DFT results

Q: What does r2SCAN give for NaCo3Ru4O12 (Im-3, No. 204)?
A: The shear modulus G is 85 GPa and the Young's modulus of elasticity is 227 GPa.

Task: estimate the r2SCAN result for LuIrBe4 (F-43m, No. 216).
Answer: shear modulus G 88.1 GPa and Young's modulus of elasticity 223 GPa

Task: estimate the r2SCAN+rVV10 result for Ca6MnBi3N2 (I4/mmm, No. 139).
Answer: shear modulus G 30.2 GPa and Young's modulus of elasticity 77 GPa

Task: estimate the r2SCAN result for Ti4GaB6 (Pmmm, No. 47).
Answer: shear modulus G 168.5 GPa and Young's modulus of elasticity 398 GPa

Task: estimate the r2SCAN+rVV10 result for K3Mn5Al2TiO16 (P1).
Answer: shear modulus G 38 GPa and Young's modulus of elasticity 97 GPa

Q: What does r2SCAN give for NiIrSn (P63/mmc, No. 194)?
A: The shear modulus G is 67 GPa and the Young's modulus of elasticity is 182 GPa.

Q: What does r2SCAN give for HfTaMoFe6 (I41md, No. 109)?
A: The shear modulus G is 103 GPa and the Young's modulus of elasticity is 259 GPa.

Task: estimate the PBEsol result for Sc2TiCoC3 (P4/mmm).
Answer: shear modulus G 101 GPa and Young's modulus of elasticity 256 GPa

Q: What does r2SCAN+U give for Li4Ni3Sn3Nb2O16 (Cm)?
A: The shear modulus G is 67 GPa and the Young's modulus of elasticity is 173 GPa.

Task: estimate the r2SCAN result for potassium cyanide (KCN) (R3m, No. 160).
Answer: shear modulus G 7 GPa and Young's modulus of elasticity 19 GPa

Q: What does r2SCAN give for fluorite-type platinum dialuminide (Fm-3m, No. 225)?
A: The shear modulus G is 45 GPa and the Young's modulus of elasticity is 123 GPa.

Task: estimate the PBEsol result for Ti3VN5 (Cm, No. 8).
Answer: shear modulus G 166 GPa and Young's modulus of elasticity 396 GPa

Q: What does r2SCAN+U give for Fe2AlVO6 (R3, No. 146)?
A: The shear modulus G is 98 GPa and the Young's modulus of elasticity is 256 GPa.

Q: What does r2SCAN+U+rVV10 give for CsLiMg3Co8Si16O40F8 (C2)?
A: The shear modulus G is 29 GPa and the Young's modulus of elasticity is 74 GPa.

Q: What does r2SCAN give for Sc4Mo2C3O3 (P-3m1, No. 164)?
A: The shear modulus G is 137 GPa and the Young's modulus of elasticity is 341 GPa.

Task: estimate the r2SCAN result for Re3Tc5OsGe (Amm2, No. 38).
Answer: shear modulus G 125 GPa and Young's modulus of elasticity 332 GPa

Task: estimate the r2SCAN result for FeHfTe2 (P3m1, No. 156).
Answer: shear modulus G 14 GPa and Young's modulus of elasticity 35 GPa

Task: estimate the r2SCAN result for Li3IrO3 (P42/mnm, No. 136).
Answer: shear modulus G 34 GPa and Young's modulus of elasticity 87 GPa

Q: What does r2SCAN give for ZrMn6Ge5Sb (P-6m2, No. 187)?
A: The shear modulus G is 85 GPa and the Young's modulus of elasticity is 208 GPa.

Task: estimate the r2SCAN+U result for ScMoO4 (Pbcn).
Answer: shear modulus G 85 GPa and Young's modulus of elasticity 221 GPa

Q: What does r2SCAN give for Cd3InCr8AsSe3S12 (Pm, No. 6)?
A: The shear modulus G is 33 GPa and the Young's modulus of elasticity is 89 GPa.

Q: What does r2SCAN give for Mg2BeSi3N6 (Pna21, No. 33)?
A: The shear modulus G is 127 GPa and the Young's modulus of elasticity is 314 GPa.

Q: What does r2SCAN give for Ni3Pt4 (I4/mmm, No. 139)?
A: The shear modulus G is 101 GPa and the Young's modulus of elasticity is 266 GPa.

Q: What does r2SCAN give for WReCo2B2 (Pmn21, No. 31)?
A: The shear modulus G is 199 GPa and the Young's modulus of elasticity is 504 GPa.

Q: What does r2SCAN give for CsBiBr2 (P4/mmm)?
A: The shear modulus G is 9 GPa and the Young's modulus of elasticity is 23 GPa.

Task: estimate the r2SCAN result for BaTcO3 (Pm-3m, No. 221).
Answer: shear modulus G 103 GPa and Young's modulus of elasticity 259 GPa

Q: What does r2SCAN give for SbO(AsO4) (C2/c)?
A: The shear modulus G is 45 GPa and the Young's modulus of elasticity is 114 GPa.

Task: estimate the r2SCAN result for Y4MnFe3O12 (Pc, No. 7).
Answer: shear modulus G 84 GPa and Young's modulus of elasticity 219 GPa

Q: What does r2SCAN give for TiRh4Al3 (P4/mmm, No. 123)?
A: The shear modulus G is 73 GPa and the Young's modulus of elasticity is 197 GPa.

Q: What does r2SCAN give for Ni2ZnGe (Fm-3m, No. 225)?
A: The shear modulus G is 42 GPa and the Young's modulus of elasticity is 117 GPa.

Task: estimate the r2SCAN result for Ca2FeNbO6 (P1, No. 1).
Answer: shear modulus G 87 GPa and Young's modulus of elasticity 222 GPa

Q: What does r2SCAN give for Nb3As (P42/n, No. 86)?
A: The shear modulus G is 68 GPa and the Young's modulus of elasticity is 181 GPa.